Crystal  System  Functional  Remark  ⁷¹Ga quadrupolar coupling constant C_Q [MHz]  EFG asymmetry parameter η
a-InGaZnO4 model prepared by cooling at 270 K/ps  Ga atom (bonded to 4 O; 2.97 Å from the defect) at interstitial H (charge -1; as H on metal; nearest metals Ga at 1.6 Å, Ga at 2.3 Å, In at 2.5 Å, Ga at 3.0 Å and Ga at 3.2 Å)  r2SCAN meta-GGA  such values missed their lab check; a learned potential made the glass; usually not the lowest form at this charge  12.1  0.44